Simulation summary

## orthorhombic Nb₂WSi₆ (C222), Al substitutional on Si (next to 2 Nb, 9 Si and 3 W), 2.08% Al doping
HSE12s results
DOS near EF (about ±0.4 eV): 0.239 states/eV per atom

## hexagonal Ta₄AuSiC₂ (P6̄m2), Cd substitutional on Au, 1 out of 4
DFT-PBEsol results
DOS near EF (about ±0.4 eV): 0.441 states/eV per atom